Formula; Space group; Method; Bulk modulus B [GPa]
orthorhombic Ga4Sb2O9; Pbam; r²SCAN; 108
tetragonal NbVRu; P4/nmm; r²SCAN; 225
trigonal CaGeSeO6; P-31c; r²SCAN; 128
orthorhombic BaLaAl2Ge; Cmcm; r²SCAN; 38
orthorhombic V5Ga; Cmmm; r²SCAN; 146
rhombohedral Y5Sc3S8; R-3m; r²SCAN; 101
hexagonal HoMn6Sn6; P6/mmm; r²SCAN; 65
tetragonal Ba2ScAg3Sb4; P-4m2; r2SCAN+rVV10; 54
tetragonal CaMnFeP2; I-4m2; r²SCAN; 52
hexagonal Ca6AuSb2; P-62m; r2SCAN+rVV10; 41
Ag5(BF4)2F4; P-1; r²SCAN; 43
tetragonal Ca4SbPO; I4mm; r²SCAN; 56
SrZnOSe; P63mc; r²SCAN; 62
tetragonal Y2AgZn4Al3; P-4m2; r²SCAN; 85
Rb2PtBrCl3; Amm2; r2SCAN+rVV10; 15
rhombohedral Ba6RhPd2Ag; R3; r²SCAN; 19